Simulation summary

formula, space group, case, functional, remark, result
MgAg, R-3m, "(10-10) facet, 6.0-Å-thick slab", DFT-LDA, doubtful, electronic DOS in a window of about ±0.2 eV centered on the Fermi energy 0.430 states/eV per atom
HfSnSe2Te2, Pm, -, rev-vdW-DF2, -, electronic DOS in a window of about ±0.2 eV centered on the Fermi energy 0.284 states/eV per atom
NiCu2, C2/m, "(100) facet, 3.8-Å-thick slab", DFT (PBE), doubtful, electronic DOS in a window of about ±0.2 eV centered on the Fermi energy 1.118 states/eV per atom
Ta2CrSi6, C222, "(001) surface, 12.9 Å film", r2SCAN+rVV10, doubtful, electronic DOS in a window of about ±0.2 eV centered on the Fermi energy 0.554 states/eV per atom
Co4HfZrSi4, C2/m, "(010) facet, 7.5-Å-thick slab", PW91, -, electronic DOS in a window of about ±0.2 eV centered on the Fermi energy 1.052 states/eV per atom
ZrTiN2, R-3m, "(10-10) facet, 3.6-Å-thick slab", DFT (PBE), -, electronic DOS in a window of about ±0.2 eV centered on the Fermi energy 0.716 states/eV per atom
ZrSnSe4, P2/m, -, vdW-DF-cx, -, electronic DOS in a window of about ±0.2 eV centered on the Fermi energy 0.244 states/eV per atom
NiAs-type AuSn, -, -, DFT (PBE), -, electronic DOS in a window of about ±0.2 eV centered on the Fermi energy 0.315 states/eV per atom; Fermi velocity averaged over the Fermi surface 11.42 10⁵ m/s